Simulation summary

r²SCAN on r²SCAN+rVV10 geometries predicts that an O atom (in CH2O2; bonded to H and C) of reacted HCOOH (inserted into a surface Si-Si bond) on Si(100)-(2×1) with two F atoms per dimer, one at each end (areal coverage of 0.85 per square nanometer) (remark: other products may be lower) has an atoms-in-molecules (AIM) charge on O in the ground state of -1.21 e, a final-state partial charge on O from Bader analysis, including the charge of the core hole of -0.73 e and an increase in the adsorbate's Bader electron population with the core hole (an overestimate of the charge transfer) of 0.25. transition-state theory on HSE06-D3(BJ)//r²SCAN+rVV10 predicts that the reaction N-H* + SiH3(NiPr2) → N-SiH3* + HNiPr2 (first ligand exchange) on aminated monoclinic HfO2(001), with 3.8 bridging NH2 and 3.8 bridging OH per nm² (simulation box cross-sectional area: 1.06 nm2) (remark: r2SCAN+rVV10 missed its lab check on barriers; the products lie above the transition state) has a log10(k/s⁻¹) from the adsorbed state at 100 °C of 0.7, a log10(k/s⁻¹) from the adsorbed state at 200 °C of 3.0, a log10(k/s⁻¹) from the adsorbed state at 300 °C of 4.6 and a log10(k/s⁻¹) from the adsorbed state at 400 °C of 5.6. HSE06 predicts that interstitial Cu near the interface of amorphous HfO2 on amorphous InGaZn4O7 (1.7 Å into the amorphous InGaZn4O7 from interface 2, bonded to 4 O at charge +3, bonded to 3 O + 2 Zn at charge +1) (remark: one site in one model) has a total spin moment in charge state +1 of 0.00 μB, a shortest bond distance from the Cu atom, to a neighbouring O, charge state +1 of 1.875 Å and an atomic charge of Cu in the intrinsic atomic orbital basis, charge state +1 of 0.64 e. r2SCAN gives Be-vacancy-assisted migration of Be-site Ca in bromellite (beryllium oxide) (path: the lowest for long-range travel within one plane, charge -2) (remark: a rival form or path lies close; not checked against measurements) a lowest principal value of the migration dipole tensor, P_saddle − ⟨P_ground⟩ with the ground state averaged over its orientations (positive when it dilates the lattice) of -5.8 eV, a ΔP2 (ΔP1 ≤ ΔP2 ≤ ΔP3), principal values of the saddle-point elastic dipole minus the orientation-averaged ground-state dipole, positive = expansive of 6.2 eV and a ΔP_max, largest principal elastic dipole of the transition state after subtracting the orientation-averaged ground-state dipole (positive for dilatation of the crystal) of 7.2 eV. HSE06 predicts that interstitial hydrogen near the interface of amorphous Al2O3 on (-201) β-Ga2O3 (0.2 Å into the β-Ga2O3 from interface 1, bonded to 1 O at charge +1, bonded to 3 Al at charge -1) (remark: one site in one model; its depth differs with its charge; this method missed its lab check) has an effective electron correlation energy, U_eff, of the defect in charge state 0 of -3.37 eV. r²SCAN+rVV10 gives the band of the skeletal bend at C bonded to three C and Ru (the 3rd highest in wavenumber of 3 such; 2 modes per cell) at the reacting site after the step Ru(dmbd)(CO)3 → Ru(dmbd)(CO)2* + CO* (dmbd = 2,3-dimethylbutadiene) on uncovered (110) face of molybdenum (computational cell 1.1 nm² in area) (remark: such values missed their lab check in r2SCAN+rVV10; the product may have lower forms) a harmonic frequency ω of the band's lowest-frequency mode of 434 cm⁻¹ and a position of the band's highest-lying mode in the harmonic approximation of 441 cm⁻¹. ωB97M-V//r²SCAN+rVV10 predicts that NH2 adsorbed on α-quartz SiO2(10-10) with 7.6 vicinal silanols per nm² (coverage 0.76 per nm², intact) (remark: the same calculation in r2SCAN+rVV10 missed its lab check) has an energy of adsorption, negative when adsorption is favorable of -0.51 eV. LDA on r²SCAN+rVV10 geometries predicts that a free-standing (111) slab of monoclinic (P21/c) ZrO2 with 6 cation layers (Zr-site Y doping in the second metal layer, 2 Y and 1 vacant O site per 49 Å² of film, uncapped) (remark: the same calculation in r2SCAN+rVV10 missed its lab check) has a segregation energy ΔE_seg (zero for Y at the film centre, negative = more stable) of -0.538 eV per Y. HSE06 on r²SCAN geometries predicts that an O atom (bonded to 1 In, 1 Ga and 1 Zn; 2.98 Å from the defect) (the lower in coupling of 2 such) at an O vacancy (charge 0; the missing O was bonded to 3 In and 1 Zn; nearest metals Zn at 1.9 Å, In at 1.9 Å, In at 2.1 Å, In at 2.3 Å and Ga at 3.3 Å) in amorphous In-Ga-Zn oxide (In:Ga:Zn = 2:1:3) (remark: such values missed their lab check; a learned potential made the glass) has an oxygen-17 quadrupolar coupling C_Q of 5.04 MHz. PBEsol on HSE06 geometries predicts that Ru on Ga's site in wurtzite GaN (P63mc) (charge 0, spin 1/2, about Cs symmetry, nucleus: Ga with 4 N at 1.93 to 1.96 Å, 6.39 Å from the atom with the most spin, mean of 2 alike) has a ⁶⁹Ga nuclear quadrupole coupling eQV_zz/h of 3.58 MHz and an integrated spin magnetization in the atom's Voronoi volume of 0.003 electrons. PBEsol on r²SCAN geometries predicts that an Ge atom inserted into amorphous Ta75Si25 (initial guess: largest voids, structure relaxed, mean across sites) (remark: the same calculation in r2SCAN missed its lab check; a learned potential made the glass; single hops understate the barrier to diffusion) has a lowest hopping barrier (single jump) of 0.72 eV and a dissolution energy at the saddle point of the lowest-barrier hop, relative to bulk Ge of 1.30 eV. r²SCAN+rVV10 with HSE06 band edges predicts that interstitial B in Ge4SeS3 (P-1) (an ordered alloy, in the growth that favours it most, with chemical potentials relative to the elements of -0.38 eV for B) (remark: a lower state may be missing; not checked against measurements) has an E_f(q = +3, EF = E_VBM) of 0.85 eV, an E_f(q = +2, EF = E_VBM) of 1.19 eV, an E_f(q = +1, EF = E_VBM) of 1.55 eV, an E_f(q = 0, EF = E_VBM) of 2.63 eV, an E_f(q = -2, EF = E_VBM) of 4.43 eV and an E_f(q = -3, EF = E_VBM) of 5.55 eV. harmonic transition-state theory on optB88-vdW//rev-vdW-DF2 predicts that the reaction (CH3)2NNH2* → N(CH3)2* + NH2* on Ir(111) precovered with 1.9 (EtCp) per nm² (1.61 nm² cell) (remark: the same calculation in rev-vdW-DF2 missed its lab check on clean surfaces' barriers; any barrier to entering the layer is left out; may be too fast, as any rise to the separated fragments isn't counted) has a log10 of the probability of reaction per impinging gas molecule at 300 °C, provided the layer does not block it of 0.0. HSE06 on r²SCAN geometries predicts that an H atom (of a hydroxyl; nearest O at 0.980 and 2.06 Å; its O has Ga at 1.96 Å (which has 4 O), Zn at 2.07 Å (4 O), Ga at 2.09 Å (4 O)) at interstitial H (charge -1; as a hydroxyl; nearest metals Ga at 2.3 Å, Ga at 2.6 Å, Zn at 2.6 Å, Ga at 2.7 Å and In at 2.9 Å) in amorphous InGaZnO_x (In/Ga/Zn molar ratio 3/2/1) (remark: such values missed their lab check, which had only other elements; a learned potential made the glass; it may ionize in a larger cell; metals trap two of the electrons, and in HSE06 such forms are almost never as stable as charge +1) has a quadrupolar coupling C_Q(²H) of 0.253 MHz and a quadrupole asymmetry parameter η of 0.05. r2SCAN gives Ga on Si's site near the interface of SiO2 on the polar faces of Al0.25Ga0.75N (2.3 Å into the amorphous SiO2 from interface 1, the metal face, (0001), of Al0.25Ga0.75N against SiO2, at a site bonded to 4 O, Fermi level at the VBM of Al0.25Ga0.75N, against α-Ga and Si) (remark: one site in one model; not checked against measurements) a formation energy, charge state -1 of 5.20 eV. HSE06 predicts that a Se atom occupying an O lattice site in alpha-gallium oxide (R-3c) (remark: the host's gap may be too narrow) has a transition level ε(5+/4+) measured from the VBM of 1.36 eV, a transition level ε(5+/4+) measured down from the CBM of 3.28 eV, a transition level ε(4+/0) measured from the VBM of 2.12 eV and a transition level ε(4+/0) measured down from the CBM of 2.51 eV. PBE0-D3(BJ)/SMD//B3LYP-D4 with no outer waters predicts that the aqueous conversion of [Ge(H2PO4)(H2O)3]⁺ (seesaw, singlet, ligand bound by 1 phosphoryl O, protonated at phosphoryl O ×2) to [Ge(H3PO4)(OH)(H2O)]⁺ (trigonal pyramidal, singlet, ligand bound by 1 phosphoryl O, protonated at phosphoryl O ×3) (balanced by liquid water; ligand, in any protonation state: phosphate) (remark: not checked against measurements) has a ΔG°(25 °C) of -5.0 kJ mol⁻¹. scalar-relativistic LDA gives an isolated pair of neutral Hf and Hg atoms (lowest electronic state found, head-on collision, by centre-of-mass energy) (remark: not checked against measurements) a r_min at 1000 eV of 0.771 Å and a r_min at 3000 eV of 0.584 Å. r2SCAN gives the Zr–Y complex (Zr_Al–Y_Al) in aluminum nitride (AlN) (most stable configuration of each charge state) (remark: not checked against measurements) a transition level ε(+/0) measured from the VBM of 3.79 eV, a dε(+1/0)/dP, referenced to the VBM of 6 meV/GPa and a pressure coefficient of the depth of the (+1/0) charge transition level below the conduction band edge of 37 meV/GPa. HSE06 on r²SCAN+rVV10 geometries gives sphalerite-type ZnO with Y occupying 8.33% of the cation sublattice and compensating vacancies occupying 4.17% of it (zero stress, one Zn42Y4O48 special quasirandom structure (SQS)) (remark: this method missed its lab check) a calculated VBM–CBM gap (counting any defect levels) of 2.75 eV. ωB97X-D3(BJ) predicts that the reaction of SiCl(CH3)(OCH3)2 with CH3OH to form SiCl(OCH3)3 and CH4 in the gas phase has a first reactant's reacting Si–C bond length of 1.84 Å, a first-reactant Mayer bond order for the Si–C bond that undergoes reaction of 1.18, a first reactant's Hirshfeld charge on silicon of 0.47 e, a d(H–O) of the reacting bond in the second reactant of 0.96 Å and a Mayer bond order (MBO) of the reactive H–O bond in the second reactant of 0.98. r²SCAN+rVV10 predicts that polar orthorhombic (Pca21) HfO2 with La on 12.5% of the cation sites and Mo on 6.25% of the cation sites (stress-free, one quasi-random Hf26La4Mo2O64 cell, single domain, axis 1 the long one and 3 along the polarization as counted from fluorite) (remark: not checked against measurements) has a piezoelectric stress constant e33 of -1.78 C/m2, a piezoelectric stress constant e31 of -2.30 C/m2, a piezoelectric stress constant e32 of -1.40 C/m2, a piezoelectric stress constant e15 of -0.25 C/m2 and a piezoelectric stress constant e24 of 0.63 C/m2. LAK on r²SCAN geometries gives an In atom (bonded to 5 O at 2.08 to 2.19 Å) in amorphous In-Ga-Zn oxide (In:Ga:Zn = 10:1:1) (defect-free, quenched sample 5) (remark: such values missed their lab check, which had only other elements; a learned potential made the glass) a ¹¹⁵In nuclear quadrupole coupling constant (C_Q) of 227 MHz. r2SCAN predicts that an extra Na atom in amorphous Hf41Si11N48 (relaxed from the largest voids, mean over sites) (remark: a learned potential made the glass) has a Bader charge of Na at its equilibrium site of 0.81 e, a VB(Na), relaxed site of 7.7 Å^3, a magnetic moment of Na at rest of 0 μB and a nearest-neighbor distance of Na in the relaxed structure of 2.32 Å.